First-principles data

orthorhombic WCrAl (space group No. 62)
functional: r2SCAN meta-GGA
formation enthalpy: 0.0 eV/atom

cubic Rh<sub>2</sub>AgSn (space group No. 225)
functional: r2SCAN meta-GGA
formation enthalpy: -0.3 eV/atom